Calculated properties

Formula; Symmetry; Functional; Computed Eg (incl. any SOC shift) − STH level depth [eV]
Na2AgAl3(P2S6)3; C2; derived from HSE06, and from the study of self-trapping (r²SCAN+rVV10, with the carrier's self-interaction removed), with any spin-orbit correction; 2.57